Formula	Symmetry	Case	Functional	Remark	Surface energy per unit area [J/m²]
Ga2Al3O8	C2/m	(100) surface, 13.5 Å film	r2SCAN+D3(BJ)	-	1.41
Ti6PtGe2 (10-10)	P-62m, hexagonal	18.6 Å film	GAM	doubtful: it includes the strain energy of another functional's geometry	2.44